- unsupported 8-cation-layer (101) slab cleaved from ferroelectric o-Hf0.5Zr0.5O2 (Pca21), polarization along c, alternating Hf and Zr planes, 1×2 supercell, 1 O²⁻ moved from the negative to the positive surface per 74 Å² cell: one-shot HSE06 on r²SCAN+rVV10 orbitals and geometries (remark: not checked against measurements; the k-mesh can miss a band edge) bulk-referenced electron affinity (positive polarization face) 2.11 eV, bulk-referenced electron affinity (negative polarization face) 1.42 eV
- freestanding (010)-oriented antipolar Pbca HfO2 thin film with a thickness of 6 cation layers, indexing cell 10.0 Å × 5.2 Å × 5.0 Å, O-to-NH substitution density of 2 per 50 Å² per side: one-shot HSE06 on r²SCAN+rVV10 orbitals and geometries (remark: not checked against measurements; sensitive to the arrangement of H; the k-mesh can miss a band edge) electron affinity from the bulk CBM, averaged over both surfaces 2.53 eV